DFT results

Crystal & Theory & Remark & Result \\
\hline
Im-3m Ta(110) on P4/nmm BiOBr(001) & r2SCAN+rVV10 & this method failed a lab check: work of separation & W$_{sep}$ 0.605 J/m2 \\
P4/nmm CaHBr(001) on Fm-3m MgO(100) & r2SCAN+rVV10 & - & W$_{sep}$ 0.258 J/m2; smallest cross-interface atomic separation 3.22 Å; interfacial dipole -0.129 eV \\
YVO$_{4}$(100) [I4$_{1}$/amd]/Cs$_{2}$SnCl$_{6}$(111) [Fm$\bar{3}$m] stack & r2SCAN+rVV10 with HSE06 band edges & - & barrier height for holes going from YVO$_{4}$ to Cs$_{2}$SnCl$_{6}$ 0.0775 eV; barrier height for electrons going from Cs$_{2}$SnCl$_{6}$ to YVO$_{4}$ 0.612 eV \\
GeI$_{2}$/Bi$_{2}$Te$_{3}$ heterobilayer & r2SCAN+rVV10 & - & interlayer binding energy per unit area 11.4 meV/Å²; vdW gap width 3.71 Å; interfacial dipole -0.0677 eV \\
PbZr0.25Ge0.75O3/CaHfO3 on AgNbO3(001) & a dielectric-dependent hybrid + SOC & this method failed a lab check: barrier for electrons & barrier height for electrons going from PbZr$_{0.25}$Ge$_{0.75}$O$_{3}$ to CaHfO$_{3}$ 2.49 eV \\
AlP$_{1-x}$Sb$_{x}$ (x = 0.3125)/GaAs, strained to GaAs (001) & HSE06 + SOC & - & barrier height for electrons going from AlP$_{0.6875}$Sb$_{0.3125}$ to GaAs 0.0478 eV; barrier height for holes going from AlP$_{0.6875}$Sb$_{0.3125}$ to GaAs -0.168 eV; theoretical bandgap of AlP$_{0.6875}$Sb$_{0.3125}$ 1.42 eV; theoretical bandgap of GaAs 1.30 eV \\
TbAs(100) [Fm$\bar{3}$m] deposited on Ba$_{3}$In$_{2}$O$_{6}$(001) [I4/mmm] & r2SCAN+rVV10 & - & smallest cross-interface atomic separation 2.25 Å; interfacial dipole 1.37 eV \\
Al$_{5}$C$_{3}$N(0001) [P6$_{3}$/mmc]/ScAl$_{3}$N$_{4}$(010) [Cm] [wurtzite (11-20)] stack & r2SCAN+rVV10 with HSE06 band edges & - & barrier height for holes going from Al$_{5}$C$_{3}$N to ScAl$_{3}$N$_{4}$ 1.14 eV; barrier height for electrons going from ScAl$_{3}$N$_{4}$ to Al$_{5}$C$_{3}$N -1.60 eV \\
Fm-3m Ca(110) on Pnma YScO3(100) & r2SCAN+rVV10 & this method failed a lab check: work of separation & W$_{sep}$ 1.34 J/m2 \\
R-3m TlBiS2(0001) on F-43m InP(111)B & r2SCAN+rVV10 & - & W$_{sep}$ 0.745 J/m2; smallest cross-interface atomic separation 2.79 Å; interfacial dipole -0.871 eV \\
SrSn$_{2}$As$_{2}$(0001) [R$\bar{3}$m] deposited on Ti$_{3}$AlN(111) [Pm$\bar{3}$m] & r2SCAN+rVV10 & - & W$_{sep}$ 2.31 J/m2; smallest cross-interface atomic separation 2.53 Å; contact potential difference Φ(SrSn$_{2}$As$_{2}$) − Φ(Ti$_{3}$AlN) -0.724 eV \\
YSi contact on ZnSe(001) & r2SCAN meta-GGA & - & γ$_{int}$ -1.14 J/m2 \\
MoS2 on Mo0.25W0.75Se2 & r2SCAN+rVV10 & - & interlayer binding energy per unit area 17.6 meV/Å²; vdW gap width 3.47 Å; interfacial dipole 0.0563 eV \\
Si$_{1-x}$Ge$_{x}$ (x = 0.90625)/Hg$_{x}$Zn$_{1-x}$S (x = 0.3125), strained to GaAs (110) & HSE06 + SOC & this method failed a lab check: barrier for electrons & barrier height for electrons going from Si$_{0.09375}$Ge$_{0.90625}$ to Hg$_{0.3125}$Zn$_{0.6875}$S -0.435 eV \\
Ni$_{2}$B(101) [I4/mcm] on top of LuNbO$_{4}$(110) [C2/c], lattice match 2 & r2SCAN+rVV10 with HSE06 band edges & this method failed a lab check: a barrier's change between two metals on one substrate & Φ$_{Bn}$ 2.09 eV; Φ$_{Bp}$ 3.12 eV \\
Ga$_{2}$AsP(001) [P$\bar{4}$m2] [zincblende (100)]/Sr$_{2}$Sn(001) [Pnma] stack & r2SCAN+rVV10 with HSE06 band edges & - & barrier height for holes going from Ga$_{2}$AsP to Sr$_{2}$Sn -0.751 eV; barrier height for electrons going from Sr$_{2}$Sn to Ga$_{2}$AsP 0.482 eV \\